Computed values

## Li2B10H10 [P6422], (0001) surface, ending in 2 H over Li
DFT-r2SCAN results
specific surface energy: 0.14 J/m²

## cubic Cu$_{3}$CaO$_{4}$(111) surface [Pm$\bar{3}$n, #223], terminated by half a layer of Ca over Cu$_{3}$O$_{4}$
DFT-r2SCAN results
specific surface energy: 1.26 J/m²

## zeta-Zn$_{13}$Co(001) surface, terminated by half a layer of Zn over Zn and 2 Zn
DFT-r2SCAN results
specific surface energy: 1.16 J/m²

## hexagonal PdUSb(0001) surface [P6$_{3}$/mmc, #194], terminated by half a layer of U over PdSb
DFT-r2SCAN results
specific surface energy: 1.12 J/m²